Computed values

crystal  method  activation energy (E<sub>a</sub>) relative to the adsorbed reactant state [eV]
surface reaction CCHO_ads → CCO_ads + H_ads on single-crystal Ir(211)  RPBE//rev-vdW-DF2  0.59